Computed values

rhombohedral Fe7Ni in R-3m, #166 | OFR2 | electronic density of states near the Fermi level (within about 0.4 eV): 0.873 states/eV per atom | degree of spin polarisation around EF: -14.48 % | highest spin moment of any atom: 2.649 μ_B
tetragonal Zr4RuPd in P4/mmm, #123, neutral ruthenium-site vacancy, supercell of 24 atoms | PBEsol | electronic density of states near the Fermi level (within about 0.4 eV): 0.804 states/eV per atom
tetragonal VRh3Ga2 in P4/mmm, #123 | r2SCAN | electronic density of states near the Fermi level (within about 0.4 eV): 0.539 states/eV per atom
tetragonal SrGa6 in P4/mmm, #123, neutral gallium-site vacancy (3-fold site), supercell of 28 atoms | HSEsol | electronic density of states near the Fermi level (within about 0.4 eV): 0.247 states/eV per atom
HfZrSe2Te2 in P-3m1, Sb substituting for Se (next to 3 Hf), 1 in 16 | rVV10 | electronic density of states near the Fermi level (within about 0.4 eV): 0.255 states/eV per atom
MnRh4NiGa2 in P4/mmm, neutral Ga vacancy (site 1 of 2), 32-atom cell | PBEsol | electronic density of states near the Fermi level (within about 0.4 eV): 0.927 states/eV per atom | degree of spin polarisation around EF: 4.09 % | total magnetic moment per cell: 22.93 μ_B | highest spin moment of any atom: 3.423 μ_B
tetragonal CaMgCu in P4/nmm, #129, copper-site gold, 25% Au substitution | r2SCAN | electronic density of states near the Fermi level (within about 0.4 eV): 0.522 states/eV per atom
tetragonal MgZrNi2 in P4/mmm, #123 | r2SCAN | electronic density of states near the Fermi level (within about 0.4 eV): 0.723 states/eV per atom
cubic ordered Ba0.875Ca0.125 in Fm-3m, #225, neutral barium-site vacancy (next to 10 Ba and 2 Ca), supercell of 32 atoms | r2SCAN+SOC | electronic density of states near the Fermi level (within about 0.4 eV): 1.699 states/eV per atom
cubic MgZrRhCu in F-43m, #216, zirconium-site scandium, 1/8 substitution | r2SCAN | electronic density of states near the Fermi level (within about 0.4 eV): 0.647 states/eV per atom
Ta3Ni in Pm-3n | HSE06 | electronic density of states near the Fermi level (within about 0.4 eV): 0.742 states/eV per atom
orthorhombic Cu3AsS2Se2 in Fmm2, #42, arsenic-site tungsten, 1/4 substitution | HSE06 (remark: doubtful: a missing or small moment may come from starting with too little spin, or none) | electronic density of states near the Fermi level (within about 0.4 eV): 0.166 states/eV per atom
tetragonal Sc2Zr2BiAs in I4mm, #107, neutral zirconium-on-bismuth antisite defect, supercell of 30 atoms | LDA | electronic density of states near the Fermi level (within about 0.4 eV): 0.904 states/eV per atom
rhombohedral FeCo2 in R3m, #160, neutral iron-site vacancy (6-fold site), supercell of 24 atoms | HSE06 | electronic density of states near the Fermi level (within about 0.4 eV): 0.278 states/eV per atom | degree of spin polarisation around EF: -27.47 % | total magnetic moment per cell: 51.97 μ_B | highest spin moment of any atom: 3.262 μ_B
cubic HfPdZn2 in F-43m, #216, neutral zinc-site vacancy (next to 4 Pd and 4 Zn), supercell of 32 atoms | r2SCAN | electronic density of states near the Fermi level (within about 0.4 eV): 0.418 states/eV per atom
theta-CuGa2 in P4/mmm, #123 | PBEsol | electronic density of states near the Fermi level (within about 0.4 eV): 0.260 states/eV per atom
hexagonal Mg3PdAl3Ge2 in P-62m, #189 | HSE06 | electronic density of states near the Fermi level (within about 0.4 eV): 0.190 states/eV per atom
rhombohedral Al4HfZr2C6 in R3m, #160, neutral carbon-site vacancy (site 4 of 6), supercell of 52 atoms | r2SCAN | electronic density of states near the Fermi level (within about 0.4 eV): 0.166 states/eV per atom
rhombohedral BaAu2Sn in R-3m, #166, gold-site copper, 1/16 substitution | HSE06 | electronic density of states near the Fermi level (within about 0.4 eV): 0.325 states/eV per atom
hexagonal Mg3Y3CuZnAl in P-6, #174, neutral aluminum-on-magnesium antisite defect, supercell of 27 atoms | LDA | electronic density of states near the Fermi level (within about 0.4 eV): 0.674 states/eV per atom
tetragonal MgRu2Sn2 in P4/mbm, #127, neutral magnesium-on-ruthenium antisite defect, supercell of 30 atoms | r2SCAN | electronic density of states near the Fermi level (within about 0.4 eV): 0.375 states/eV per atom
rhombohedral Zr3TaS8 in R-3m, #166 | HSE12 | electronic density of states near the Fermi level (within about 0.4 eV): 0.248 states/eV per atom
CaYPd5Ge2 in P4/mmm | HSE06 | electronic density of states near the Fermi level (within about 0.4 eV): 0.390 states/eV per atom
1T-TiTe2 in P-3m1, #164, titanium-site niobium, 1/9 substitution | LDA | electronic density of states near the Fermi level (within about 0.4 eV): 0.567 states/eV per atom